PBE0-D3(BJ)/SMD//B3LYP-D4 with 12 explicit outer waters run on electrode reaction [CeF₃(H₂O)₅]⁺ + e⁻ ⇄ [CeF₃(H₂O)₄] + H₂O (aqueous) (remark: the method's mean absolute error on like measurements is 0.19 V) finished: standard reduction potential vs SHE = 1.43 V
ωB97M-V/SMD//B3LYP-D4 with 12 explicit outer waters run on [WOF₄(OH)]⁻/[WOF₄(OH)]²⁻ redox couple in water (remark: the method's mean absolute error on like measurements is 0.19 V) finished: standard reduction potential vs SHE = -0.15 V
r2SCAN-D4/SMD//B3LYP-D4 with 12 explicit outer waters run on one-electron reduction of aqueous [TiF(H₂O)₅]³⁺ to [TiF(H₂O)₅]²⁺ (remark: the method's mean absolute error on like measurements is 0.30 V) finished: standard reduction potential vs SHE = 0.14 V
r2SCAN-D4/SMD//B3LYP-D4 with 12 explicit outer waters run on aqueous [WOF₂(OH)(H₂O)₂] + H⁺ + e⁻ ⇌ [WF₂(OH)₂(H₂O)₂] (remark: the method's mean absolute error on like measurements is 0.30 V) finished: standard reduction potential vs SHE = -1.02 V
r2SCAN-D4/SMD//B3LYP-D4 with no outer waters and a literature proton hydration energy run on [WCl₅(H₂O)]/[WCl₅(H₂O)]⁻ couple in aqueous solution (remark: the same calculation in ωB97M-V/SMD missed its lab check; the method's mean absolute error on like measurements is 0.26 V; a species may have a lower form) finished: standard reduction potential vs SHE = 0.60 V
ωB97M-V/SMD//B3LYP-D4 with no outer waters run on the aqueous half-reaction [TiCl(OH)4]⁻ + H2O + H⁺ + e⁻ ⇌ [TiCl(OH)3(H2O)2]⁻ (remark: this method missed its lab check; the method's mean absolute error on like measurements is 0.49 V) finished: standard reduction potential vs SHE = -0.56 V
ωB97M-V/SMD//B3LYP-D4 with no outer waters and a literature proton hydration energy run on redox pair [WO₂Cl₂(OH)(H₂O)]⁻ (oxidized form) / [WOCl₂(OH)₃]²⁻ (reduced form) in aqueous solution (remark: this method missed its lab check; the method's mean absolute error on like measurements is 0.49 V) finished: standard reduction potential vs SHE = -0.63 V